DFT results

1. reaction SiF₃N(CH₃)₂* → SiF₂N(CH₃)₂* + F* on Si-terminated ZrSi₂(021) (axes c < a < b): rev-vdW-DF2 transition-state Si–F bond length for the bond being broken 1.72 Å, rigid-slab imaginary frequency at the first-order saddle point, given as a positive number 95 cm-1, net Bader charge on the adsorbate in the activated complex -0.29 e, ΔZPE‡ (forward) -0.04 eV